Simulation summary

Compound	Symmetry	Theory	Bulk modulus B_0 [GPa]
Sc2O	Fd-3m	r²SCAN	109